Within CCSD(T)//PBE0-D3(BJ), the gas-phase reaction Zr(hmds)(OMe)3 → Zr(OMe)3 + hmds (hmds: bis(trimethylsilyl)amido) (remark: not checked against measurements) is found to have a bond dissociation enthalpy at 298 K of 456.9 kJ/mol. the gas-phase reaction BMe3(OMe2) → BMe3 + Me2O was studied in CCSD(T)//PBE0-D3(BJ), where its bond dissociation enthalpy at 298 K equals 26.1 kJ/mol. the gas-phase reaction SiH3(NHtBu) → SiH3 + NHtBu was studied in CCSD(T)//PBE0-D3(BJ) (remark: not checked against measurements), where its bond dissociation enthalpy at 298 K equals 401.4 kJ/mol. the gas-phase reaction AlH2(OSiMe3) → AlH2 + OSiMe3 was studied in PBE0-D3(BJ) (remark: not checked against measurements), where its bond dissociation enthalpy at 298 K equals 535.5 kJ/mol and its entropy of reaction at 298 K and 1 bar equals 146 J/(mol K). the gas-phase reaction Sc(EtCp)3 → Sc(EtCp)2 + EtCp was studied in r2SCAN-D4//PBE0-D3(BJ) (remark: not checked against measurements), where its bond dissociation enthalpy at 298 K equals 275.4 kJ/mol. the gas-phase reaction Hf(vinyl)4 → Hf(vinyl)3 + vinyl was studied in ωB97M(2)//PBE0-D3(BJ) (remark: not checked against measurements), where its bond dissociation enthalpy at 298 K equals 351.0 kJ/mol. Within ωB97M(2)//PBE0-D3(BJ), the gas-phase reaction GeCl3(SH) → GeCl3 + SH (remark: not checked against measurements) is found to have a bond dissociation enthalpy at 298 K of 312.4 kJ/mol. the gas-phase reaction GaBr3(AsH3) → GaBr3 + AsH3 was studied in r2SCAN-D4//PBE0-D3(BJ) (remark: this method missed its lab check), where its bond dissociation enthalpy at 298 K equals 46.9 kJ/mol. Within ωB97M(2)//PBE0-D3(BJ), the gas-phase reaction ZnCl2(OH2) → ZnCl2 + H2O (remark: not checked against measurements) is found to have a bond dissociation enthalpy at 298 K of 54.3 kJ/mol. Within r2SCAN-D4//PBE0-D3(BJ), the gas-phase reaction TaF5(PH3) → TaF5 + PH3 (remark: not checked against measurements) is found to have a bond dissociation enthalpy at 298 K of 54.2 kJ/mol. the gas-phase reaction W(OEt)5 → W(OEt)4 + OEt was studied in ωB97M-V//PBE0-D3(BJ) (remark: not checked against measurements), where its bond dissociation enthalpy at 298 K equals 313.3 kJ/mol, its ΔG (298 K, 1 bar) equals 254 kJ/mol, its ΔG (500 K, 1 bar) equals 213 kJ/mol and its ΔG (700 K, 1 bar) equals 173 kJ/mol. Within PBE0-D3(BJ), the gas-phase reaction YCp2(NEtMe) → YCp2 + NEtMe (remark: not checked against measurements) is found to have a bond dissociation enthalpy at 298 K of 333.9 kJ/mol and an entropy of reaction at 298 K and 1 bar of 205 J/(mol K). the gas-phase reaction LaCp2(NHtBu) → LaCp2 + NHtBu was studied in ωB97M(2)//PBE0-D3(BJ) (remark: not checked against measurements), where its bond dissociation enthalpy at 298 K equals 370.4 kJ/mol. the gas-phase reaction RhCp(CO)(OH2) → RhCp(CO) + H2O was studied in r2SCAN-D4//PBE0-D3(BJ) (remark: not checked against measurements; the program warned about an electronic state; a ground state's spin is unsure), where its bond dissociation enthalpy at 298 K equals 77.4 kJ/mol. Within r2SCAN-D4//PBE0-D3(BJ), the gas-phase reaction GeH3Br → GeH3 + Br is found to have a bond dissociation enthalpy at 298 K of 337.5 kJ/mol. Within ωB97M-V//PBE0-D3(BJ), the gas-phase reaction ZrCp(NEt2)3 → ZrCp(NEt2)2 + NEt2 (remark: not checked against measurements) is found to have a bond dissociation enthalpy at 298 K of 339.4 kJ/mol, a ΔG (298 K, 1 bar) of 272 kJ/mol, a ΔG (500 K, 1 bar) of 227 kJ/mol and a ΔG (700 K, 1 bar) of 183 kJ/mol. the gas-phase reaction Rh(C5Me5)(CO)2 → Rh(CO)2 + C5Me5 was studied in r2SCAN-D4//PBE0-D3(BJ) (remark: not checked against measurements), where its bond dissociation enthalpy at 298 K equals 350.3 kJ/mol. Within PBE0-D3(BJ), the gas-phase reaction Zr(NMe2)3(StBu) → Zr(NMe2)3 + StBu (remark: not checked against measurements) is found to have a bond dissociation enthalpy at 298 K of 371.4 kJ/mol and an entropy of reaction at 298 K and 1 bar of 185 J/(mol K). Within CCSD(T)//PBE0-D3(BJ), the gas-phase reaction SiH2(NMe3) → SiH2 + NMe3 (remark: not checked against measurements) is found to have a bond dissociation enthalpy at 298 K of 139.5 kJ/mol. the gas-phase reaction Zn(GeH3)Cl → ZnCl + GeH3 was studied in CCSD(T)//PBE0-D3(BJ), where its bond dissociation enthalpy at 298 K equals 300.1 kJ/mol. the gas-phase reaction InBr3(NMe3) → InBr3 + NMe3 was studied in PBE0-D3(BJ) (remark: this method missed its lab check), where its bond dissociation enthalpy at 298 K equals 136.6 kJ/mol and its entropy of reaction at 298 K and 1 bar equals 170 J/(mol K). the gas-phase reaction InMe3 → InMe2 + Me was studied in r2SCAN-D4//PBE0-D3(BJ) (remark: not checked against measurements), where its bond dissociation enthalpy at 298 K equals 239.1 kJ/mol. Within ωB97M(2)//PBE0-D3(BJ), the gas-phase reaction CoCl2(tmeda) → CoCl(tmeda) + Cl (tmeda: tetramethylethylenediamine) is found to have a bond dissociation enthalpy at 298 K of 391.6 kJ/mol. Within r2SCAN-D4//PBE0-D3(BJ), the gas-phase reaction AlFCl2 → AlFCl + Cl (remark: not checked against measurements) is found to have a bond dissociation enthalpy at 298 K of 475.8 kJ/mol.